Computed values

compound; space group; theory; remark; result; lab value
HfZr3Fe4; P4/mmm; DFT-r2SCAN; -; "average Bader charge of Hf 1.24 e; average Bader charge of Zr 1.24 e; average Bader charge of Fe -1.24 e"; -
Au1 Pd1 Ta3; I4mm, tetragonal; DFT-r2SCAN; -; theoretical band gap 0.00 eV; -
Cl6 Rb2 Rh1; Fm-3m, cubic; DFT-HSE06; -; maximum magnitude of the atomic-sphere moment μ(Rh) 0.69 μ_B; -
B12 H12 Ni1; C2/c, monoclinic; r2SCAN+rVV10; -; "effective hole mass along a direction 3° from the a axis 3.0 m_e; m_h* (∥ b) 4.5 m_e; hole effective mass m_h* at 3° from the (001) normal 8.2 m_e"; -
K2 Pa2 Te6 U1; C2/m, monoclinic; r2SCAN+rVV10; -; "3p-projected electron count per K site in the occupied bands 6.0; occupied K 3p band centre relative to E_F -15.09 eV; 6d-projected electron count per Pa site in the occupied bands 2.5; 5f-projected electron count per Pa site in the occupied bands 1.8; occupied Pa 5f band centre relative to E_F -0.92 eV; 6d-projected electron count per U site in the occupied bands 2.2"; -
Ba1 Bi1 Cu2 Sb1; P4/nmm, tetragonal; r2SCAN+rVV10; -; "volume-normalized absorption cross section of a small nanosphere in water (400–700 nm) 14 μm²/μm³; volume-normalized absorption cross section of a small nanosphere in water (700–1350 nm) 9.3 μm²/μm³"; -
Cl1 O1 Tl3; P63/mmc, hexagonal; DFT-HSE06; -; theoretical band gap 1.99 eV; -
MgAg2Zn; Fm-3m; DFT-r2SCAN; -; "unscreened intraband plasma energy 8.94 eV; ħω of the lowest plasmon 7.87 eV; plasmonic figure of merit −ε′/ε″ at 633 nm 4.6; solar absorptance at zero transmittance 18 %; visible light transmittance of a 10 nm film 54 %; mean ε2 over 800–2500 nm (interband only, no Drude term) 7.4"; -
CaCu6Ge2; P4/mmm; DFT-r2SCAN; -; N(E_F) 0.28 per eV per atom; -
Co1 Ga2 La1 Ru1; I-4m2, tetragonal; DFT-r2SCAN; -; "dip position in the reflection spectrum 400 nm; reflectivity at the bottom of the spectral dip 43 %"; -
SrPtCuSb2; P4/nmm; DFT-r2SCAN; -; "average Bader charge of Sr 1.45 e; average Bader charge of Pt -1.20 e; average Bader charge of Cu -0.09 e; average Bader charge of Sb -0.08 e"; -
MoNi2Pt6; C2/m; DFT-r2SCAN; -; "magnitude of the Ni quadrupole coupling constant 10.8 MHz; max. NQR freq. (Ni) 5.42 MHz"; -
Bi1 Cu1 Rh2; Fm-3m, cubic; DFT-r2SCAN; -; "ε_2 at 0.5 eV excluding the intraband (Drude) term 20; ε_2 at 0.75 eV excluding the intraband (Drude) term 30; ε_2 at 1 eV excluding the intraband (Drude) term 29; ε_2 at 1.25 eV excluding the intraband (Drude) term 29; ε_2 at 1.5 eV excluding the intraband (Drude) term 25; ε_2 at 2 eV excluding the intraband (Drude) term 14"; -
(NH4)2ReI6; P4/mnc; r2SCAN+rVV10; -; "5p-projected electron count per I site in the occupied bands 5.4; mean energy of the filled iodine 5p states measured from the valence band edge -1.77 eV"; -
Ca3 Cu8 Pd1; R3m, rhombohedral; DFT-r2SCAN; -; "L* (CIELAB colour) 80; a* (CIELAB colour) 0.00; yellowness (b*) 2; metric chroma C*_ab 2"; -
Ca3Ag2In7; R-3m; DFT-r2SCAN; -; "ε_2 at 0.5 eV excluding the intraband (Drude) term 86; ε_2 at 0.75 eV excluding the intraband (Drude) term 50; ε_2 at 1 eV excluding the intraband (Drude) term 43; ε_2 at 1.25 eV excluding the intraband (Drude) term 30; ε_2 at 1.5 eV excluding the intraband (Drude) term 23; ε_2 at 2 eV excluding the intraband (Drude) term 19"; -
Hf3Fe7Co2; R-3m; DFT-r2SCAN; -; magnetic moment on the cobalt atom 1.74 μ_B; -
CrMn3Pd12; P4/mmm; DFT-r2SCAN; -; "average atomic basin volume of chromium from Bader analysis 10.7 Å3; average atomic basin volume of manganese from Bader analysis 10.8 Å3; average atomic basin volume of palladium from Bader analysis 16.2 Å3"; -
Fr2TaPo3O12; R-3m; DFT-r2SCAN; -; "L* (CIELAB colour) 47; a* (CIELAB colour) -1; yellowness (b*) -5; metric chroma C*_ab 5"; -
Ag2 La1 Mg6; P4/mmm, tetragonal; DFT-r2SCAN; -; "N_5d(E_F) of La in states/(eV·La atom) 1.38; N_4f(E_F) of La in states/(eV·La atom) 0.11; N_4d(E_F) of Ag in states/(eV·Ag atom) 0.048"; -
In1 Ni5 Te1; P4/mmm, tetragonal; DFT-r2SCAN; -; total DOS at the Fermi energy calculated with SOC 0.60 per eV per atom; -
C4 Pt1 Sc3; Immm, orthorhombic; DFT-r2SCAN; -; "N_3d(E_F) of Sc in states/(eV·Sc atom) 0.25; N_5d(E_F) of Pt in states/(eV·Pt atom) 0.15; N_2p(E_F) of C in states/(eV·C atom) 0.092"; -
F6 K1 Pd1 Tl2; P21/c, monoclinic; DFT-r2SCAN; -; size of the spin moment per palladium atom with spin-orbit interaction included 0.61 μ_B; -
La2Zn12Al5; R-3m; DFT-r2SCAN; -; "unscreened intraband plasma energy 4.28 eV; minimum unscreened plasma energy over polarizations 4.20 eV; ħω of the lowest plasmon 13.15 eV; plasmonic figure of merit −ε′/ε″ at 633 nm 0.30; solar absorptance at zero transmittance 30 %; visible light transmittance of a 10 nm film 11 %"; -
Ga1 In1 Rh1 S4; Imma, orthorhombic; DFT-r2SCAN; -; "ε_2 at 3 eV excluding the intraband (Drude) term 6.1; ε_2 at 5 eV excluding the intraband (Drude) term 8.4"; -
Bi1 Gd1 Pt1; F-43m, cubic; r2SCAN+rVV10; -; N(E_F) 0.009 per eV per atom; -
Fe1 Te1; Cmme, orthorhombic; r2SCAN+rVV10; -; "modulus of elasticity in shear 17.6 GPa; E-modulus 42.3 GPa; Poisson ratio (ν) 0.20; ρ 6.06 g/cm³; inverse volume compressibility 22.3 GPa; universal elastic anisotropy index 0.75"; Fe1 Te1 (tetragonal, P4/nmm): density = 6.8 g/cm³ (298 K)
Ni1 Pt3; P-6m2, hexagonal; DFT-r2SCAN; -; average volume per atom 14.5 Å³ per atom; -
Pr1 Ru1 Si2; P21/m, monoclinic; DFT-r2SCAN; metallic, and in good metals electrons carry most of the heat; "bulk/shear modulus ratio 1.98; v_l 5.76 km/s; transverse wave speed c_T 3.16 km/s; mean sound velocity v_m 3.53 km/s; Debye temperature 395 K; κ_L,min 0.95 W/(m K)"; -
La4AgGeO; Cmcm; DFT-r2SCAN; -; "4s-projected electron count per Ge site in the occupied bands 1.4; occupied Ge 4s band centre relative to E_F -7.93 eV; 4p-projected electron count per Ge site in the occupied bands 3.1; occupied Ge 4p band centre relative to E_F -1.79 eV; 2p-projected electron count per O site in the occupied bands 4.7; occupied O 2p band centre relative to E_F -5.39 eV"; -
Al5 Ca2 Pt3; Cmc21, orthorhombic; DFT-r2SCAN; -; "5d-projected electron count per Pt site in the occupied bands 9.1; occupied Pt 5d band centre relative to E_F -3.94 eV; 3p-projected electron count per Al site in the occupied bands 2.3; occupied Al 3p band centre relative to E_F -3.29 eV"; -
Ag1 O3 Pu1; Pnma, orthorhombic; DFT-r2SCAN; -; "distance between the nearest plutonium and oxygen atoms 2.07 Å; distance between the nearest silver and oxygen atoms 2.26 Å"; -